Calculated properties

With GGA-PBEsol, we obtain for the AlCCrTi(11-20) surface in P-6m2 (5.8 Å thick film) a near-Fermi-level density of states (DOS, window half-width ≈ 0.2 eV) of 0.697 states/eV per atom. With rev-vdW-DF2, we obtain for P in P-3m1 a near-Fermi-level density of states (DOS, window half-width ≈ 0.2 eV) of 0.195 states/eV per atom and an avg. Fermi velocity vF of 6.679 10⁵ m/s.